Computed values

Compound & System & Method & Remark & Result \\
\hline
surface step RuH$_2$(PF$_3$)$_2$(ads) → RuH$_2$(PF$_3$)(ads) + PF$_3$(ads) on CsCl-structured RuSi(110) with mixed Ru/Si termination & - & rev-vdW-DF2 & this method missed its lab check; the barrier may be too low, as DFT didn't follow the whole path & barrier height from the adsorbed reactant to the transition state 0.97 eV \\
rearranged form of fluorinated β-Ga2O3(010), with terminal F and bridging F & recoil ejection of F from the surface, PKA: outermost F with 1 F–Ga bond to the surface, direction: outward normal, cell: 1.37 nm², temperature: 0 K & PBEsol on r²SCAN geometries & not checked against measurements & single-point removal energy of neutral F with no geometry optimization 5.50 eV \\